With r2SCAN, we obtain for the (110) HfSnS4 surface (Imma, No. 74) (10.4 Å film) a surface energy of 0.43 J/m².
Calculations on Cu4NH (P-42m, No. 111) (under +1.2% of biaxial strain in the (001) plane) with HSEsol yield a computed widest gap near the Fermi level of 0.591 eV and a computed gap between filled and empty levels of 0.591 eV.